Within r2SCAN molecular dynamics, one impact of a neutral 25 eV Kr atom on bare α-quartz SiO$_2$(0001), siloxane-reconstructed (incident along the normal, aimed at a point 0.1 Å from the highest Si atom, on a line that passes 1.57 Å from O at the top and 1.51 Å from O 0.1 Å below the top, slab at 0 K, depths below the host's highest atom, negative above it) (remark: one trajectory, not a mean) is found to have an E$_k$(slab) after 106.8 fs of 8.29 eV, an E$_k$(slab) after 147.7 fs of 6.65 eV, an E$_k$(slab) after 187.7 fs of 7.28 eV and an E$_k$(slab) after 523 fs of 2.72 eV.
One impact of a neutral 75 eV Ar atom on clean Si(100) (p(2×2), buckled dimers) (incident along the normal, aimed at a point 0.1 Å from the middle of the widest gap between the top atoms, on a line that passes 2.00 Å from Si 1.4 Å below the top and 0.10 Å from Si 2.7 Å below the top, slab at 0 K, depths below the host's highest atom, negative above it) was studied in r2SCAN molecular dynamics (remark: one trajectory, not a mean), where its E$_k$(slab) after 22.2 fs equals 22.07 eV, its E$_k$(slab) after 23.1 fs equals 34.27 eV, its E$_k$(slab) after 141.1 fs equals 4.37 eV, its E$_k$(slab) after 290.4 fs equals 3.54 eV, its E$_k$(slab) after 494.4 fs equals 3.24 eV and its E$_k$(slab) after 623.4 fs equals 2.75 eV.